DFT results

wurtzite gallium mononitride in P6$_3$mc, phosphorus–phosphorus complex ($\mathrm{P_{N}}$–$\mathrm{P_{N}}$), charge +1, spin 1/2, about Cs symmetry, nucleus: Ga with 2 N at 1.87 Å and 2 P at 2.23 Å, 2.23 Å from the atom with the most spin
functional: PBEsol on HSE06 geometries
remark: this charge is never the stable one; the sign means little, as η is near 1
quadrupole coupling eQVzz/h of ⁶⁹Ga: 31.1 MHz